Simulation summary

At the DFT-r2SCAN level, W5Co (space group Cmmm, no. 65) shows a net magnetic moment μ of 0.37 μB/atom.